Task: estimate the r²SCAN result for monoclinic Cd3PBrI2 (Pm) (+1.5% strain along the [010] axis, no transverse cell relaxation).
Answer: lowest ω_opt(Γ) (< 0 if imaginary) 24.05 cm⁻¹, mean electronic dielectric constant ε∞ 4.811 and orientationally averaged refractive index in the long-wavelength limit 2.193

Task: estimate the HSE06 result for cinnabar-type HgSe (P3221).
Answer: calculated Eg^dir 1.296 eV
Measurements on HgSe (F-43m) find a band gap of 0.0 eV (zero-gap material).

Task: estimate the MS0 result for orthorhombic Al5PAsSb3 (Imm2).
Answer: me* 0.41 m_0

Task: estimate the OFR2 result for tetragonal Ba3W2N6 (I4/mmm) (remark: doubtful: it includes the strain energy of another functional's geometry).
Answer: ΔHf -1.0 eV/atom

Q: What does rVV10 give for rhombohedral zinc gallium telluride (R-3m)?
A: The calculated Eg is 0.0 eV.
In experiments on ZnGa2Te4 (defect chalcopyrite, I-4), the band gap is 1.35 eV (298 K).

Task: estimate the PET-OMAD-S (machine-learned potential) result for orthorhombic magnesium silicon nitride (+2.25% isotropic strain within the (100) plane).
Answer: strain energy 11.23 meV atom⁻¹ and avg. in-plane stress (+ = tension) 7.322 GPa

Task: estimate the LDA result for cubic Sn6SiS8 (F-43m) (remark: doubtful: it includes the strain energy of another functional's geometry).
Answer: ΔHf -0.5 eV/atom

Task: estimate the LDA result for rhombohedral InAlZnO4 (R3m) (remark: doubtful: it includes the strain energy of another functional's geometry).
Answer: ΔHf -2.4 eV/atom

Q: What does r²SCAN give for trigonal HfCrC (P3m1)?
A: The ΔHf is -0.3 eV/atom.

Task: estimate the r²SCAN result for orthorhombic RuAl2 (Fddd) (-3% isotropic strain within the (001) plane).
Answer: longest Ru bond length in the first coordination shell 2.632 Å and ε⊥ (normal to the (001) plane) 1.510 %

Task: estimate the AK13 result for Ba2FeTaO6 (Fm-3m) (remark: not the ground state).
Answer: magnetic moment 0.5 μB per atom

Q: What does SevenNet-l3i5 (machine-learned potential) give for monoclinic Ba2Ga2O5 (C2/m)?
A: The polycrystalline shear modulus in the Voigt-Reuss-Hill approximation is 43.14 GPa, the E_VRH is 110.8 GPa, the Hill-averaged Poisson ratio is 0.285, the polycrystalline longitudinal sound velocity is 4.958 km/s, the polycrystalline shear wave velocity is 2.721 km/s and the ΘD (elastic) is 361.1 K.